According to PBEsol at r²SCAN's lattice, the V_{C}–H_{i} pair in 3C-SiC (F-43m) (3C polytype, charge +1, Cs but nearly C2v symmetry) has a shortest defect bond length d_H-Si from a single-k-point calculation in the 90-site supercell of 1.625 angstrom.